Task: estimate the RPBE result for TaW2Nb (F-43m).
Answer: computed E_gap 0.00 eV